DFT results

cubic Cs2KMoBr6 (No. 225) by hybrid DFT (HSE06) → theoretical electronic band gap 3.4 eV
MoWO5 (Amm2) by hybrid DFT (HSE06) → average volume per atom 13 Å³/atom
AlGaN2 (P-4m2), 4 + 4 superlattice by DFT (r2SCAN) → mass density 4.744 g/cc, mean distance to the closest neighbouring atom 1.917 angstrom, cell parameter a 3.139 angstrom, lattice parameter c 17.72 angstrom, avg. distance from Al to its 4 NNs 1.898 angstrom, avg. distance from Ga to its 4 NNs 1.944 angstrom
trigonal BaCo2F6 (No. 162) by hybrid DFT (HSE06) → average volume per atom 16 Å³/atom